Calculated properties

r2SCAN gives a Zn atom (bonded to 5 O; 2.52 Å from the defect) at interstitial H (charge +1; as a hydroxyl; nearest metals Zn at 2.3 Å, Zn at 2.4 Å, Zn at 2.5 Å, Zn at 2.7 Å and Zn at 2.7 Å) in amorphous gallium zinc oxide with an atomic Ga:Zn ratio of 1:5 (remark: not checked against measurements; a learned potential made the glass; includes a lasting rearrangement of the glass; without the cell's charged background, about 0.2 eV higher per unit of positive charge; with the core hole its sign may differ) a Zn 1s XPS binding energy shift (initial-state approximation) referenced to the mean of all Zn sites in the defect-free film of -0.45 eV and a Zn 1s binding energy shift in the initial-state approximation, relative to the same atom without the defect of -0.06 eV.

PBEsol on r2SCAN+rVV10 geometries predicts that the Na_Li defect at the (11-20) 180° domain wall in R3c LiNbO3 (Y-type wall, q = 0, defect at (0.25, 0.25, 0.25) in the rhombohedral cell of the paraelectric parent, 82 Å² of wall per defect) (remark: not checked against measurements) has an E_bind (defect–wall, positive when attractive) of 0.019 eV and an abs(ΔE) between the two domains of 0.001 eV.

r2SCAN+rVV10 predicts that Pca2₁ Hf0.5Zr0.5O2 with 6.25% Y on cation sites, compensated by vacancies on 1.56% of O sites (in-plane lattice fixed to the polar phase's (111) plane at +1% biaxial strain, most stable orientation of this phase, one Hf15Zr15Y2O63 special quasirandom structure) has an effective coordination number of Y of 6.4, an average bond length of Y of 2.266 angstrom, an effective coordination number of Hf of 6.7, an average bond length of Hf of 2.137 angstrom, an effective coordination number of Zr of 6.6 and an average bond length of Zr of 2.147 angstrom.

PBE0-D3(BJ)/SMD//B3LYP-D4 predicts that HF-mediated Si–C bond scission in the SiCN model cluster Si(NH2)3-CH2SiH3 in water (3 added explicit waters, c(etchant) = 1 mol/L, along the associative path) (remark: this method missed its lab check; the change with temperature is unreliable; probably overstates the barrier, as another protonated group would leave first) has a log₁₀(k_TST/s⁻¹) per bond (80 °C, [etchant] = 1 M) of -5.8.